DFT results

crystal  symmetry  case  theory  D(E) averaged from about 0.4 eV below to about 0.4 eV above E_F [states/eV per atom]
TiV3N  P4/mmm  -  HISS  0.387
TiNbCo4Al2  P-4m2  Ta substituting for Nb, 1 in 4  DFT-HSE06  0.564